First-principles data

formula, space group, system, theory, remark, calculated bandgap [eV]
Bi2 O9 Si3, "P63/m, #176", -, M11, -, 10.64
GaAl4BP6, P3m1, on the lattice of GaAl4BAs6, DFT-r2SCAN, -, 0.91
O11 Sc2 Si4, "P-1, #2", under uniaxial strain of +0.8% in the [100] direction, r2SCAN+rVV10, -, 4.71
Cd1 K1 Li1 S2, "C2/m, #12", -, r2SCAN50+SOC, -, 5.49
Hg2TeS, P1, +2.4% uniaxial strain along [100], GW (G₀W₀@r2SCAN), -, 1.39
Co3 Ga1 Mn2 S8, "R-3m, #166", -, HISS, not the ground state; doubtful, 1.61
O11 Sb4 Ta2, "P-1, #2", biaxially strained by +3% in the (001) plane, DFT-HSE06, -, 3.88
Bi3 Hg4 K1, "P4/mmm, #123", -, DFT-HSE06, -, 0.00